PBEsol gives the isolated Mn adatom on Hf(0001) at an A step (square microfacet) (remark: functionals disagree on its spin) a distance to the closest Hf atom at the foot of the step of 2.41 angstrom and a magnitude of the Hirshfeld spin moment at the step's foot of 0.00 Bohr magnetons.